formula & case & theory & remark & isotropic ²⁷Al hyperfine coupling a [MHz] & axial ²⁷Al hyperfine coupling b (A∥ = a + 2b) [MHz] \\
\hline
AlN & H–Y complex (H_i–Y_Al), charge 0, spin 1/2, about Cs symmetry, nucleus: Al with 4 N at 1.87 to 1.89 Å, 4.08 Å from the atom with the most spin & DD-PBE0 on HSE06 geometries & this charge is never the stable one; the isotropic part lacks core polarization & 15.0 & 1.51 \\